Simulation summary

compound & system & theory & remark & trap level E$_{t}$(+1/-1) above E$_{V}$ of monoclinic HfO$_{2}$ [eV] \\
\hline
H interstitial near the m-HfO$_{2}$(001)/a-SiO$_{2}$ interface & amorphous SiO$_{2}$ layer, 0.5 Å away from interface 2, bonded to 1 oxygen when the charge is +1 and to 2 hafnium when it is -1 & TASK & one site in one model; the same calculation in HSE06 missed its lab check & 3.75 \\